Q: What does r²SCAN give for an ordered alloy with Cd on 1 of 16 Mo sites in Mo [Im-3m, cubic] (uncharged Mo15Cd ordered cell, symmetry Pm-3m)?
A: The average lattice constant a (per host unit cell) is 3.166 Å.